Simulation summary

amorphous SiO2 surface bearing 4.1 OH groups per nm², reaction [C6H4N3]* + HfCl4 → Cl* + [C6H4N3]HfCl3 at a full inhibitor layer of benzotriazole (bound by benzotriazole + OH* → C6H4N3* + H2O; 2.1 per nm²), 1.45 nm² supercell, gas pressure 10 Pa by transition-state theory on optB88-vdW//r2SCAN+rVV10 (remark: not checked against measurements; an unconfirmed saddle; one patch of a glass that a learned potential made; the slab has a lower form; with estimated vibrations) -> log10(k/s⁻¹) from the adsorbed state at 250 °C -1.9
the gas-phase dissociation SiI2⁺ → SiI⁺ + I by ωB97M-V//ωB97X-D3(BJ) (remark: not checked against measurements) -> fragmentation energy at 0 K 1.14 eV
antipolar orthorhombic (Pbca) HfO2 with Ce on 25% of the cation sites, stress-free, one quasi-random Hf24Ce8O64 cell by LDA (remark: not checked against measurements) -> total energy difference with respect to the polar Pca2_1 polymorph -0.4 meV per formula unit
gas-phase reaction SbMe2(vinyl) → SbMe2 + vinyl by PBE0-D3(BJ) (remark: not checked against measurements) -> BDE at 298 K 274.8 kJ mol⁻¹, ΔS_rxn at 298 K and 1 bar 173 J/(mol K)